Calculated properties

When the reaction CCHO* + O* → CCO* + OH* on Ru(10-11) is calculated with optB88-vdW//rev-vdW-DF2 (remark: the same calculation in rev-vdW-DF2 missed its lab check), the reaction barrier referenced to the separately adsorbed reactants is 1.60 eV.

When a Ga atom (bonded to 4 O; 2.23 Å from the defect) at interstitial H (charge -1; as H on metal; nearest metals Zn at 1.7 Å, Zn at 1.7 Å, Ga at 2.2 Å, In at 2.8 Å and In at 3.0 Å) in a-InGaZnO<sub>4</sub> is calculated with LAK on r2SCAN geometries (remark: such values missed their lab check; a learned potential made the glass; usually not the lowest form at this charge), the ⁷¹Ga NMR quadrupolar coupling parameter C_Q is -13.1 MHz.

When a Cl atom (bonded to Mo; one of 2 alike) of intact adsorbed MoO2Cl2 on (OH + H)/Si(100)-(2×1) (one pair per dimer, all OH on one side of the row) (surface coverage 0.85 nm⁻²) is calculated with r2SCAN ΔSCF on r2SCAN+rVV10 geometries (remark: not checked against measurements; at best metastable, as a reacted form is lower; less sure, as electrons probably drifted into a level that the hole pulls down), the Cl 2p3/2 binding energy shift relative to Cl bonded to Mo in gas-phase MoO<sub>2</sub>Cl<sub>2</sub> is -2.83 eV and the screening term in ΔE<sub>B</sub>(Cl 2p3/2) relative to Mo-bound Cl in MoO<sub>2</sub>Cl<sub>2</sub>(g) is -1.65 eV.

When dissociative electron capture by gaseous GeOI<sub>2</sub> to give GeI<sub>2</sub>⁻ and atomic oxygen is calculated with CCSD(T)//ωB97X-D3(BJ) (remark: not checked against measurements), the thermochemical reaction threshold ΔE(0 K) is 1.78 eV.

We ran LAK on Ti<sub>3</sub>B<sub>4</sub> in Immm, no. 71 (remark: not checked against measurements) and found that its Fermi surface area (both spin channels included) is 21.5 Å⁻², its mean Fermi velocity v<sub>F</sub> is 4.96 ×10⁵ m/s and its density of states at the Fermi level is 0.282 states/(eV atom).

When Sc-substituted polar orthorhombic Hf<sub>0.5</sub>Zr<sub>0.5</sub>O<sub>2</sub> with Sc on 6.25% of cation sites, having compensating vacancies on 1.56% and uncompensated vacancies on 3.12% of its O sites (no applied stress, one SQS realization with cell contents Hf<sub>15</sub>Zr<sub>15</sub>Sc<sub>2</sub>O<sub>61</sub>) is calculated with r2SCAN+rVV10, the average Bader charge of Sc is 2.11 e, the average Bader charge of Hf is 2.66 e, the average Bader charge of Zr is 2.59 e and the average Bader charge of O is -1.36 e.

We ran rev-vdW-DF2//r2SCAN+rVV10 on the reaction MoOF4 → MoOF3* + F* at a full inhibitor layer of bis(dimethylamino)dimethylsilane (bound by SiMe2(NMe2)2 → SiC6H17N2* + ½ H2; 2.0 per nm²) on clean (110) facet of Mo (cell footprint 1.54 nm²) (remark: not checked against measurements; its electronic state is in doubt; the inhibitors move aside, over an unknown barrier) and found that its energy of the transition state with respect to the separated reactants is -3.07 eV and its surface reaction barrier starting from the adsorbed state is 0.26 eV.

We ran r2SCAN+rVV10 on a single Co adatom on 1 ML pseudomorphic W/Ta(110) (remark: the added element's arrangement is assumed) and found that its distance to the closest W atom at the transition state for the easiest surface hop is 2.38 Å, its height above the topmost atom of the clean surface at the saddle point of the lowest-barrier hop is 1.79 Å, its QTAIM (Bader) charge at the saddle point of the lowest-barrier hop is -0.20 e and its Hirshfeld spin moment (absolute value) of the diffusing adatom at the top of the lowest hopping barrier is 1.92 μ_B.

When CCHCHCHC adsorbed on Al-terminated Al3Ti(110) is calculated with rev-vdW-DF2, the adsorbate net charge from Bader charge analysis is -3.92 e, the ΔΦ<sub>ads</sub> at an area of 1.4 nm² per adsorbate is -0.26 eV and the highest harmonic wavenumber of the adsorbate is 3073 cm-1.

We ran transition-state theory with Eckart tunneling on PBE0-D3(BJ)//ωB97X-D3(BJ) on the gas-phase reaction of PtCl₂(CO)₂ with CH₄ giving the oxidative-addition product PtH(CH₃)Cl₂(CO)₂ (remark: the same calculation in ωB97M-V missed its lab check on rates; may be far slower at low pressure) and found that its common logarithm of the high-pressure limiting rate coefficient in cm³ molecule⁻¹ s⁻¹ at 100 °C is -42.6, its common logarithm of the high-pressure limiting rate coefficient in cm³ molecule⁻¹ s⁻¹ at 200 °C is -36.2, its common logarithm of the high-pressure limiting rate coefficient in cm³ molecule⁻¹ s⁻¹ at 300 °C is -32.0 and its common logarithm of the high-pressure limiting rate coefficient in cm³ molecule⁻¹ s⁻¹ at 400 °C is -29.0.

We ran transition-state theory on optB88-vdW//r2SCAN+rVV10 on SiH3Cl adsorbed on clean p(2×2)-reconstructed Ge(100) surface with asymmetric dimers (lateral cell area 1.28 nm², under 10 Pa of gas) (remark: not checked against measurements) and found that its log10 of the equilibrium fractional coverage of the molecular (non-dissociated) precursor state at 250 °C, ignoring its reactions is -7.1.

We ran DFT (PBEsol) on the band of the O-H stretch of hydrogen-bonded OH bonded to two Al (one mode per cell) on amorphous Al<sub>2</sub>O<sub>3</sub> surface model (OH coverage = 7.2 nm⁻²) (cell covering 1.1 square nanometres) (remark: such values missed their lab check in r2SCAN+rVV10; one small patch, and a learned potential made the glass) and found that its vibrational frequency in the harmonic approximation is 3128 cm-1.